{"formula": "amorphous In-Ga-Zn oxide (In:Ga:Zn = 10:1:1)", "case": "O atom (of those within 4 Å) whose 1s level changes most at an O vacancy (charge +2)", "xc": "LAK with a full core hole on r2SCAN geometries", "remark": "such values missed their lab check; a learned potential made the glass; some sites aren't minima in HSE06; some sites include a lasting rearrangement of the glass", "O K-edge XAS center-of-mass shift vs. the same atom with no defect (avg. of 33 sites) [eV]": -0.14, "minimum signed shift among 33 sites of the O K-edge NEXAFS centroid from that of the same atom in the defect-free cell [eV]": -0.89, "change in centroid energy of an atom's O K-edge absorption on introducing the defect, highest of 33 sites [eV]": 0.72, "variability (1 SD) of the shift in the intensity-weighted mean energy of the O K-edge absorption across 33 sites [eV]": 0.30, "shift of the O K-edge absorption centroid relative to the same atom without the defect, mean over the 3 sites bonded to 2 In, 1 Ga and 1 Zn [eV]": -0.39, "O K-edge XANES centre-of-gravity shift relative to the defect-free host at the same atom, averaged over the 6 sites coordinated by 3 In [eV]": 0.06}
{"formula": "5-atom Mn nanocluster on β-Si3N4(10-10) whose surface holds 4.5 NH2 and 4.5 NH per nm²", "case": "lowest form found, unreacted with the surface", "xc": "r2SCAN+rVV10", "remark": "this method missed its lab check", "−E_form per atom of the adsorbed cluster, relative to isolated adatoms (positive = stable) [eV]": 1.03, "average binding energy per atom of the supported cluster, free-atom reference (positive = bound) [eV]": 1.69, "energy cost of dividing into two surface-bound clusters with 3 and 2 atoms [eV]": 2.45}
{"formula": "HfZrO4", "sg": "Pc", "case": "N on O's site next to Sc on Hf's site, polar orthorhombic phase, Hf and Zr in alternate (001) planes, charge +3, at a 3-fold site of O, C1 symmetry, local vibrational mode: the highest of 2", "xc": "DFT-r2SCAN", "remark": "its lab check passed, but had no case like this", "harm. freq. [cm^-1]": 1121, "localised-mode wavenumber in the harmonic approximation for ¹⁵N rather than ¹⁴N on the defect's N site [cm^-1]": 1098}
{"formula": "amorphous In-Ga-Zn oxide (In:Ga:Zn = 2:1:3)", "case": "O atom (bonded to 4 Zn; 3.95 Å from the defect) at interstitial H (charge +1; as a hydroxyl; nearest metals Zn at 2.4 Å, In at 2.7 Å, In at 2.7 Å, Zn at 2.9 Å and Zn at 3.0 Å)", "xc": "DFT-r2SCAN", "remark": "not checked against measurements; a learned potential made the glass; without the cell's charged background, about 0.2 eV higher per unit of positive charge; with the core hole its sign may differ", "O 1s binding energy shift in the initial-state approximation, relative to the O mean in the pristine film [eV]": -0.09, "ΔEB(O 1s, initial state) with respect to the same site in the defect-free cell [eV]": 0.04}
{"formula": "bare (110) face of RuAl", "case": "C atom (bonded to H and 2 C, and to Ru of the surface; one of 3 alike) of intact adsorbed Pt(MeCp)Me3, coverage 1.00 per nm²", "xc": "r2SCAN ΔSCF on r2SCAN+rVV10 geometries", "remark": "not checked against measurements; partly dissociated, with a bond stretched by over 18%; at best metastable, as a reacted form is lower", "core-level C 1s binding-energy shift (relative to C bonded to H, 2 C and Pt in gaseous Pt(MeCp)Me3, a mean over 3 such atoms, after adding the adsorbate-free surface's work function) [eV]": -1.59, "initial-state part of the C 1s shift (relative to C bonded to H, 2 C and Pt in gaseous Pt(MeCp)Me3, a mean over 3 such atoms, after adding the adsorbate-free surface's work function) [eV]": 0.76, "final-state (screening) part of the C 1s shift (relative to C bonded to H, 2 C and Pt in gaseous Pt(MeCp)Me3, a mean over 3 such atoms, after adding the adsorbate-free surface's work function) [eV]": -2.35}
{"formula": "a proton bound to O at the 180° domain wall on (110) in tetragonal PbTiO3", "case": "with a and b clamped to SrTiO3, charge +1, defect at (0.5, 0.5, 0) of the non-polar parent's cell, one defect per 91 Å² of wall", "xc": "LDA on r2SCAN+rVV10 geometries", "remark": "not checked against measurements; may not be converged with the cell's length", "barrier to domain-wall motion in the defect-free reference, same wall area [eV]": 0.373}
{"formula": "α-Al2O3", "sg": "R-3c", "case": "Li on Al's site, net spin 1 μB at charge -1 and 0 μB at charge -2", "xc": "DD-r2SCAN", "remark": "from an extrapolated curve; such barriers missed their lab check, and real ones can be far lower", "classical hole capture barrier at charge -2 from the configuration coordinate diagram [eV]": 0.23}
{"formula": "amorphous 5:1:6 indium-gallium-zinc oxide", "case": "O atom (bonded to 2 In and 1 Zn; 2.44 Å from the defect) at an O vacancy holding one H (charge -1; as H on metal; the missing O was bonded to 3 In and 1 Ga; nearest metals In at 2.2 Å, In at 2.6 Å, Ga at 2.7 Å, In at 2.8 Å and In at 3.3 Å)", "xc": "DFT-r2SCAN", "remark": "not checked against measurements; a learned potential made the glass; it may ionize in a larger cell; metals trap two of the electrons, and in HSE06 such forms are almost never as stable as charge +1; without the cell's charged background, about 0.2 eV higher per unit of positive charge; with the core hole its sign may differ", "O 1s binding energy shift in the initial-state approximation, relative to the O mean in the pristine film [eV]": 0.26, "ΔEB(O 1s, initial state) with respect to the same site in the defect-free cell [eV]": 0.67}
{"formula": "rutile (titanium(IV) oxide)", "case": "Cu substitutional on Ti, net spin 1 μB at charge -2 and 0 μB at charge -3", "xc": "DFT-r2SCAN", "remark": "depends on the cell's size; the host also self-traps holes; from an extrapolated curve; such barriers missed their lab check, and real ones can be far lower", "classical hole capture barrier at charge -3 from the configuration coordinate diagram [eV]": 0.54}
{"formula": "gas-phase insertion Ni(tmeda)Cl2 + SiF2 → Ni(SiClF2)(tmeda)Cl", "case": "tmeda: tetramethylethylenediamine", "xc": "collision theory for hard spheres 5 Å across", "remark": "not checked against measurements; no saddle was found, and the real rate may be far lower; needs a change of spin, so may be far slower; may be far slower at low pressure", "decadic logarithm of an upper limit on the high-pressure rate constant k∞ (cm³ molecule⁻¹ s⁻¹) on the triplet potential energy surface at 100 °C": -9.5, "decadic logarithm of an upper limit on the high-pressure rate constant k∞ (cm³ molecule⁻¹ s⁻¹) on the triplet potential energy surface at 200 °C": -9.5, "decadic logarithm of an upper limit on the high-pressure rate constant k∞ (cm³ molecule⁻¹ s⁻¹) on the triplet potential energy surface at 300 °C": -9.4, "decadic logarithm of an upper limit on the high-pressure rate constant k∞ (cm³ molecule⁻¹ s⁻¹) on the triplet potential energy surface at 400 °C": -9.4}
{"formula": "amorphous 2:3:1 indium-gallium-zinc oxide", "case": "In atom (bonded to 5 O; 2.62 Å from the defect) at interstitial H (charge -1; as a hydroxyl; nearest metals In at 2.6 Å, Ga at 2.8 Å, In at 2.9 Å, Ga at 3.0 Å and In at 3.1 Å)", "xc": "DFT-r2SCAN", "remark": "such values missed their lab check, which had only other elements; a learned potential made the glass; metals trap two of the electrons, and in HSE06 such forms are almost never as stable as charge +1; includes a lasting rearrangement of the glass", "¹¹⁵In quadrupole coupling C_Q (eQV_zz/h) [MHz]": 162, "quadrupole asymmetry parameter η": 0.13}
{"formula": "HF2⁻-induced splitting of GeH2(SiH3)-SiH3 (SiGe model cluster) at its Ge–Si bond under aqueous conditions", "case": "no further explicit waters, etchant at 1 mol/L, direct path with no adduct", "xc": "DLPNO-CCSD(T)/CBS//B3LYP-D4 plus ωB97M-V/SMD solvation", "remark": "this method missed its lab check; with so few waters the barrier may be far off; ωB97M-V's barriers for Ge and SiGe are far above those from measured etch rates", "Gibbs free energy barrier at 25 °C (largest rise from the reactants or any preceding minimum) [kJ mol⁻¹]": 155.7, "log10 of the Eyring rate constant per bond (s⁻¹) at 25 °C and 1 M etchant": -14.5}
{"formula": "Ti2AlN", "sg": "No. 194", "case": "Sn interstitial", "xc": "optB86b-vdW on r2SCAN geometries", "remark": "not checked against measurements; it pushes an atom of Al off its site", "E_sol(Sn) vs. bulk Sn [eV]": 2.17}
{"formula": "RuSi", "sg": "Pm-3m", "case": "interstitial He, most stable site, He next to 1 Si and 1 Ru", "xc": "DFT-r2SCAN", "lowest of the three local vibrational mode energies of He (host atoms fixed) [meV]": 65, "He LVM energy (middle of 3 modes, fixed host) [meV]": 65, "vibrational quantum hν of He in a rigid host (stiffest of three modes) [meV]": 129}
{"formula": "Si4O5N2 on (001) silicon", "case": "Si atom (bonded to 3 Si at 2.37 to 2.45 Å; 3.2 Å from the defect's centre; 0.8 Å into the Si from the interface) at an O vacancy with added F (charge -1; 2.1 Å into the amorphous Si4O5N2 from the interface) in a stack", "xc": "r2SCAN ΔSCF on HSE06 geometries", "remark": "atoms' shifts narrowly missed their lab check; one small model of the interface; the frozen core made Si's shifts 12% too large in test molecules", "silicon 2p core-electron binding energy relative to its average inside the Si with the defect absent [eV]": -1.30}
{"formula": "germanium-I", "case": "single vacancy paired with a H interstitial, in its lowest form at each charge", "xc": "DFT-HSE06", "ΔV_rel (q = -2, EF = EV) [Å³]": -9.4, "V_rel (q = -2, EF = CBM) [Å³]": -25.8, "(dE_f/dε_∥)_min over orientations, (001) biaxial strain, tension positive, q = -2, EF = E_VBM [meV/%]": 34, "maximum dE_f/dε over defect orientations for biaxial tensile strain in the (001) plane, q = -2, EF at the VBM [meV/%]": 99, "strain derivative of the defect formation energy for uniaxial stress along [110] (tensile strain positive), charge state -2, EF at the VBM, minimum over defect orientations [meV/%]": 1, "formation energy change per unit tensile strain under [110] uniaxial stress, highest value over orientations, q = -2, EF at the valence band maximum [meV/%]": 96}